Calculated properties

orthorhombic AgInTeSe (I2$_{1}$2$_{1}$2$_{1}$) by HISS+SOC -> energy of mixing from AgInTe2 and AgInSe2 in the I-42d structure 13.04 meV/atom